DFT results

## amorphous Si0.76Ca0.24O1.324N0.291
r2SCAN+rVV10 results
remark: a learned potential made the glass
harmonic phonon specific heat at 100 K: 0.260 J/g·K
harmonic phonon specific heat at 150 K: 0.411 J/g·K
harmonic phonon specific heat at 200 K: 0.535 J/g·K
harmonic phonon specific heat at 250 K: 0.638 J/g·K
harmonic phonon specific heat at room temperature: 0.722 J/g·K
harmonic phonon specific heat at 400 K: 0.848 J/g·K